Computed values

r²SCAN+rVV10 predicts that Sr3Rh2Sb3 [Cmcm] has a bare intraband plasma frequency ħω_p of 2.89 eV, a minimum unscreened ħω_p over polarizations of 2.03 eV, a lowest volume plasmon energy Ep of 13.14 eV, a solar-weighted absorptance of an optically thick sample of 54 %, a luminous transmittance T_lum for a 10 nm thin film of 48 % and a hyperbolic spectral bandwidth Δ(ħω) of 0.00 eV.

r2SCAN predicts that Y3ScCSb2 [Immm] has a bare intraband plasma frequency ħω_p of 2.74 eV, a minimum unscreened ħω_p over polarizations of 2.51 eV, a lowest volume plasmon energy Ep of 14.72 eV, a solar-weighted absorptance of an optically thick sample of 59 %, a luminous transmittance T_lum for a 10 nm thin film of 46 % and a hyperbolic spectral bandwidth Δ(ħω) of 0.00 eV.

r2SCAN predicts that Au4 Cu5 Zn1 [C2/m] has a bare intraband plasma frequency ħω_p of 7.73 eV, a minimum unscreened ħω_p over polarizations of 7.41 eV, a plasmonic quality factor −ε1/ε2 at 633 nm of 1.8, a solar-weighted absorptance of an optically thick sample of 21 %, a luminous transmittance T_lum for a 10 nm thin film of 44 % and a hyperbolic spectral bandwidth Δ(ħω) of 0.00 eV.

r2SCAN predicts that B1 Ca1 Co2 Si1 [I4mm] has a bare intraband plasma frequency ħω_p of 3.95 eV, a minimum unscreened ħω_p over polarizations of 3.52 eV, a lowest volume plasmon energy Ep of 14.44 eV, a solar-weighted absorptance of an optically thick sample of 50 %, a luminous transmittance T_lum for a 10 nm thin film of 38 % and a hyperbolic spectral bandwidth Δ(ħω) of 0.00 eV.

r2SCAN gives B2 Hf2 Mo1 [Immm] a bare intraband plasma frequency ħω_p of 5.03 eV, a minimum unscreened ħω_p over polarizations of 4.80 eV, a lowest volume plasmon energy Ep of 21.36 eV, a plasmonic quality factor −ε1/ε2 at 633 nm of 0.05, a solar-weighted absorptance of an optically thick sample of 39 % and a luminous transmittance T_lum for a 10 nm thin film of 23 %.

r2SCAN predicts that Ga4 In5 Zn1 [C2/m] has a bare intraband plasma frequency ħω_p of 7.53 eV, a minimum unscreened ħω_p over polarizations of 6.93 eV, a lowest volume plasmon energy Ep of 11.90 eV, a plasmonic quality factor −ε1/ε2 at 633 nm of 2.6, a solar-weighted absorptance of an optically thick sample of 10 % and a luminous transmittance T_lum for a 10 nm thin film of 12 %.

r2SCAN gives Ge2 In1 La3 [Immm] a bare intraband plasma frequency ħω_p of 1.98 eV, a minimum unscreened ħω_p over polarizations of 1.62 eV, a lowest volume plasmon energy Ep of 12.22 eV, a solar-weighted absorptance of an optically thick sample of 48 %, a luminous transmittance T_lum for a 10 nm thin film of 25 % and a hyperbolic spectral bandwidth Δ(ħω) of 0.00 eV.

r2SCAN gives Ir5 Pd1 Zr6 [P2/m] a bare intraband plasma frequency ħω_p of 4.93 eV, a minimum unscreened ħω_p over polarizations of 4.45 eV, a lowest volume plasmon energy Ep of 11.81 eV, a plasmonic quality factor −ε1/ε2 at 633 nm of 0.38, a solar-weighted absorptance of an optically thick sample of 38 % and a luminous transmittance T_lum for a 10 nm thin film of 36 %.

r2SCAN gives Co1 Fe1 Mn1 Si1 [F-43m] a bare intraband plasma frequency ħω_p of 1.54 eV, a lowest volume plasmon energy Ep of 21.64 eV, a solar-weighted absorptance of an optically thick sample of 49 %, a luminous transmittance T_lum for a 10 nm thin film of 25 % and an average interband contribution to Im(ε) in the 800–2500 nm range of 30.

r2SCAN gives Ba1 Sc1 Zn2 [P4/mmm] a bare intraband plasma frequency ħω_p of 4.22 eV, a minimum unscreened ħω_p over polarizations of 3.33 eV, a lowest volume plasmon energy Ep of 10.35 eV, a plasmonic quality factor −ε1/ε2 at 633 nm of 0.15, a solar-weighted absorptance of an optically thick sample of 43 % and a luminous transmittance T_lum for a 10 nm thin film of 27 %.

r2SCAN predicts that Cu2 K1 Se2 [I4/mmm] has a bare intraband plasma frequency ħω_p of 2.65 eV, a minimum unscreened ħω_p over polarizations of 1.20 eV, a lowest volume plasmon energy Ep of 1.53 eV, a width of the transparent window on the high-energy side of the plasmon of 0.43 eV, a solar-weighted absorptance of an optically thick sample of 68 % and a luminous transmittance T_lum for a 10 nm thin film of 76 %.

r2SCAN gives Bi1 In2 Pd2 [P4/mbm] a bare intraband plasma frequency ħω_p of 5.99 eV, a minimum unscreened ħω_p over polarizations of 5.73 eV, a lowest volume plasmon energy Ep of 10.74 eV, a plasmonic quality factor −ε1/ε2 at 633 nm of 0.58, a solar-weighted absorptance of an optically thick sample of 28 % and a luminous transmittance T_lum for a 10 nm thin film of 18 %.

r2SCAN predicts that Ir2 Mg1 Pt1 Y3 Zn2 [Amm2] has a bare intraband plasma frequency ħω_p of 3.50 eV, a minimum unscreened ħω_p over polarizations of 3.04 eV, a lowest volume plasmon energy Ep of 13.24 eV, a plasmonic quality factor −ε1/ε2 at 633 nm of 0.33, a solar-weighted absorptance of an optically thick sample of 39 % and a luminous transmittance T_lum for a 10 nm thin film of 26 %.

r2SCAN gives MoGaAl4 [Cmc21] a bare intraband plasma frequency ħω_p of 3.67 eV, a minimum unscreened ħω_p over polarizations of 3.34 eV, a lowest volume plasmon energy Ep of 17.19 eV, a solar-weighted absorptance of an optically thick sample of 42 %, a luminous transmittance T_lum for a 10 nm thin film of 16 % and a hyperbolic spectral bandwidth Δ(ħω) of 0.00 eV.

r2SCAN gives Al3 Ba1 Mg1 [I-4m2] a bare intraband plasma frequency ħω_p of 3.86 eV, a minimum unscreened ħω_p over polarizations of 2.83 eV, a lowest volume plasmon energy Ep of 11.34 eV, a solar-weighted absorptance of an optically thick sample of 43 %, a luminous transmittance T_lum for a 10 nm thin film of 19 % and a hyperbolic spectral bandwidth Δ(ħω) of 0.00 eV.

r2SCAN predicts that B1 Pd5 [Cm] has a bare intraband plasma frequency ħω_p of 4.75 eV, a minimum unscreened ħω_p over polarizations of 3.92 eV, a plasmonic quality factor −ε1/ε2 at 633 nm of 0.53, a solar-weighted absorptance of an optically thick sample of 33 %, a luminous transmittance T_lum for a 10 nm thin film of 24 % and a hyperbolic spectral bandwidth Δ(ħω) of 0.00 eV.